First-principles data

Formula & Symmetry & Theory & Result \\
\hline
RhGaAl & I4mm, tetragonal & r²SCAN & electric field gradient V$_{zz}$ at Rh -4.42 ×10²¹ V/m²; electric field gradient asymmetry η at the rhodium nucleus 0.00; electric field gradient V$_{zz}$ at Ga -4.75 ×10²¹ V/m²; electric field gradient asymmetry η at the gallium nucleus 0.00; absolute value of eQV_zz/h at the gallium nucleus 19.6 MHz; Ga NQR frequency ν$_{NQR}$ (highest line) 9.82 MHz \\
Sr2Ag3In4Ga & P-4m2 & r²SCAN & electric field gradient V$_{zz}$ at Sr 2.33 ×10²¹ V/m²; electric field gradient asymmetry η at the strontium nucleus 0.52; absolute value of eQV_zz/h at the strontium nucleus 17.2 MHz; Sr NQR frequency ν$_{NQR}$ (highest line) 2.80 MHz; electric field gradient V$_{zz}$ at Ga -3.25 ×10²¹ V/m²; electric field gradient asymmetry η at the gallium nucleus 0.00 \\
alpha-NaCuPO$_{4}$ & - & r2SCAN+U & electric field gradient V$_{zz}$ at Na 1.00 ×10²¹ V/m²; electric field gradient asymmetry η at the sodium nucleus 0.64; absolute value of eQV_zz/h at the sodium nucleus 2.52 MHz; Na NQR frequency ν$_{NQR}$ (highest line) 1.34 MHz; electric field gradient V$_{zz}$ at Cu -15.4 ×10²¹ V/m²; electric field gradient asymmetry η at the copper nucleus 0.64 \\
LuNi$_{2}$B$_{2}$C & I4/mmm, tetragonal & r²SCAN & electric field gradient V$_{zz}$ at C -1.83 ×10²¹ V/m²; electric field gradient asymmetry η at the carbon nucleus 0.00 \\